DFT results

* Th3In5 (Cmcm): DFT (r2SCAN) density of electronic states at εF 0.48 per eV per atom
* Sr3Ni4In4 (I-43m): DFT (r2SCAN) density of electronic states at εF 0.57 per eV per atom
* Sr3Au2Ga9 (Immm): DFT (r2SCAN) density of electronic states at εF 0.30 per eV per atom
* La6RuIrAu2 (P21/c): DFT (r2SCAN) density of electronic states at εF 0.80 per eV per atom
* MoO2Te (P-1): r2SCAN+U density of electronic states at εF 0.20 per eV per atom
* La2Cu3AuAl4 (P-4m2): DFT (r2SCAN) density of electronic states at εF 0.64 per eV per atom
* La3BiN (Pm-3m): r2SCAN+rVV10 density of electronic states at εF 0.79 per eV per atom
* Ni6GaAl5 (Cmmm): DFT (r2SCAN) density of electronic states at εF 0.39 per eV per atom
* Mg2Pd2CuZn5 (P4/mbm): DFT (r2SCAN) density of electronic states at εF 0.30 per eV per atom
* Sr2Mg4InGe3 (P-4m2): DFT (r2SCAN) density of electronic states at εF 0.23 per eV per atom
* La2Ge3 (Immm): DFT (r2SCAN) density of electronic states at εF 0.32 per eV per atom
* WRhPdPt (P4mm): DFT (r2SCAN) density of electronic states at εF 0.72 per eV per atom